Simulation summary

crystal  space group  case  functional  remark  result
Nb2RuSi2  C2/m  neutral Ru vacancy, 30-atom cell, from the pure elements  HSE06 hybrid DFT  doubtful: it includes the strain energy of another functional's geometry  formation energy 4.3 eV
La6Al2NO  Fm-3m  -  r2SCAN+SOC  -  density of states within about 0.4 eV of the Fermi level 0.527 states/eV per atom
Ir2Pt2Ni  C2/m  -  SOGGA  -  density of states within about 0.4 eV of the Fermi level 1.417 states/eV per atom; spin polarisation near the Fermi level -4.37 %; largest spin moment on one atom 0.210 μB
Mg6Sn5Bi  C2/m  Sb substituting for Sn (site 3 of 3), 1 in 10  HSE12  -  density of states within about 0.4 eV of the Fermi level 0.366 states/eV per atom
GaSF  R3m  two-dimensional (2D) nanosheet, 1-layer-thick film  DFT-LDA  doubtful  ionization potential 7.2 eV
InB3P2As2  Amm2  -  GGA-PBEsol  -  density of states within about 0.4 eV of the Fermi level 0.079 states/eV per atom; shear modulus (Hill average) 56.19 GPa; Young's modulus (Hill average) 143.2 GPa; Poisson's ratio (Hill average) 0.275; Vickers hardness (empirical estimate) 8.484 GPa
(001) Mo3IrPt2 surface  P2/m  13.3-Å-thick slab  r2SCAN+SOC  doubtful: it includes the strain energy of another functional's geometry  surface energy 2.5 J/m2
Mg3Rh2Cu  P4/mmm  (101) surface, 11.9 Å film  optB88-vdW  doubtful: it includes the strain energy of another functional's geometry  surface energy 1.8 J/m2
Cs3YF6  P-1  neutral point defect Vac_{F} (site 3 of 3), periodic cell with 30 atoms  vdW-DF-C09  -  theoretical widest gap near the Fermi level 4.900 eV; theoretical gap between filled and empty levels 0.298 eV
Sc3Ru3Ge2Si  P-62m  -  HSE06 hybrid DFT  -  density of states within about 0.2 eV of the Fermi level 0.129 states/eV per atom
RbSO4F  P-1  point defect Cl_{O} (site 4 of 4), 1-in-16 replacement  r2SCAN+rVV10  doubtful: it includes the strain energy of another functional's geometry  substitution energy 0.3 eV
NbAu2Ag  -  (110)-oriented film, roughly 8 Å in thickness, outermost Ag sites occupied by Li  GGA-PBEsol  -  theoretical band gap 0.0 eV
Mg3Zn4S2Se5  R3m  Sb substituting for S (next to 4 Zn), 1 in 6  GAM  -  theoretical widest gap near the Fermi level 0.956 eV; theoretical gap between filled and empty levels 0.101 eV
(100) LaRuIrB2 surface  I-4m2  7.8-Å-thick slab  SG4  -  surface energy 2.4 J/m2
(001) TaSi surface  P2_13  7.5-Å-thick slab  HSE06 hybrid DFT  -  theoretical band gap 0.0 eV
FePtNi  -  (100) film, about 8 Å thick (on the ordered crystal's own axes)  HSE06 hybrid DFT  -  theoretical band gap 0.0 eV
(100) MgNb2Ir2 surface  P4/mbm  11.5-Å-thick slab  HSE06 hybrid DFT  doubtful: it includes the strain energy of another functional's geometry  surface energy 2.7 J/m2
(110) ordered NbW0.5Mo0.5 surface  P4/mmm  4.5-Å-thick slab  r2SCAN meta-GGA  -  work function 4.5 eV
Hf3RhPd2Al3  -  (10-10)-oriented film, ≈12-Å-thick layer with the outermost Pd substituted by Pt, indices in the ordered crystal's lattice basis  r2SCAN meta-GGA  -  theoretical band gap 0.0 eV
Ru2IrCuAl2  P4/mmm  -  r2SCAN-L  -  density of states within about 0.4 eV of the Fermi level 0.905 states/eV per atom
(010) Y3FeAg surface  P2_1/m  3.8-Å-thick slab  HSE06 hybrid DFT  doubtful: it includes the strain energy of another functional's geometry  surface energy 1.0 J/m2
AsO  P-1  -  SCAN+rVV10  -  volume 15 Å³/atom
Zr4InGe  P4/mcc  -  GGA-PBEsol  -  elastic constant C33 209.9 GPa; elastic constant C44 88.60 GPa; Poisson's ratio (Hill average) 0.258
Sr2PtSn6  P-3m1  -  PET-MAD-S 1.6 (machine-learned potential)  -  bulk modulus 41 GPa
Ti2WMoS8  Pmm2  neutral point defect Vac_{S} (next to 2 Mo and 1 Ti), 24-site supercell, all Δμ = 0 relative to the elemental phases  rVV10  -  formation energy 2.2 eV
Ti3MoSi4  Pmmm  point defect Ta_{Mo}, 1-in-4 replacement  GGA-PBEsol  -  density of states within about 0.4 eV of the Fermi level 0.618 states/eV per atom
(11-20) ordered Ba0.5Sr0.5Au2 surface  P6/mmm  7.1-Å-thick slab  PBEsol+D3(BJ)  -  work function 3.3 eV
ZrSc3Co8Al4  Pm-3m  -  GGA-PBEsol  -  volume 13 Å³/atom
Y5Ge3O  P6_3/mcm  point defect Sc_{Y} (8-fold site), 1-in-20 replacement  r2SCAN meta-GGA  -  substitution energy 0.0 eV
YHSe2  -  neutral point defect Vac_{Se} (4-fold site) in a sheet, periodic cell with 32 atoms  DFT-LDA  -  theoretical widest gap near the Fermi level 1.653 eV; theoretical gap between filled and empty levels 0.087 eV
(010) Pb3CdSeTe3 surface  Cm  4.4-Å-thick slab  GGA-PBEsol  -  theoretical smallest direct gap 1.411 eV
(110) Y5Ir4In surface  P4/mmm  7.1-Å-thick slab  HSE06 hybrid DFT  doubtful: it includes the strain energy of another functional's geometry  surface energy 1.3 J/m2